Calculated properties

With DFT-PBE, we obtain for the (100) orthorhombic ordered RuP0.5Sb0.5 surface (Pmn21, No. 31) (6.3 Å thick layer) a specific surface energy of 1.2 J/m2.
Calculations on the (10-11) hexagonal Co6MoSi6 surface (P6/mmm, No. 191) (11.0 Å thick layer) with DFT-PBE yield a specific surface energy of 2.1 J/m2.
Calculations on the (110) rutile GeO2 surface (9.4 Å thick layer) with DFT-PBE (remark: doubtful: it includes the strain energy of another functional's geometry) yield a specific surface energy of 0.9 J/m2.
With DFT-PBE, we obtain for the (101) tetragonal LaMn2Ge2 surface (I4/mmm, No. 139) (3.8 Å thick layer) a specific surface energy of 1.4 J/m2.
Calculations on the (110) chalcopyrite MgSiN2 surface (6.5 Å thick layer) with PET-MAD-S 1.6 (machine-learned potential) yield a specific surface energy of 2.2 J/m2.
With DFT-PBE, we obtain for the (110) tetragonal RuFe2Ni surface (P4/mmm, No. 123) (6.3 Å thick layer) a specific surface energy of 2.1 J/m2.
With DFT-PBEsol, we obtain for the (11-20) trigonal ordered Si1.5Sn0.5C surface (P3m1, No. 156) (7.0 Å thick layer) (remark: doubtful: it includes the strain energy of another functional's geometry) a specific surface energy of 0.8 J/m2.
Calculations on the (001) surface of ScAlO3 (C2/m) (6.4 Å film) with DFT-PBE yield a specific surface energy of 0.9 J/m2.